AlH(CH3)2 adsorbate on NiAl(100), Al-terminated; rev-vdW-DF2 (remark: some starts fell apart, so it may be short-lived); zero-point energy change on adsorption 0.04 eV; net Bader charge on the adsorbate -0.95 e; work function change on adsorption (one adsorbate per 1.0 nm²) -0.09 eV; highest harmonic wavenumber of the adsorbate 3012 cm-1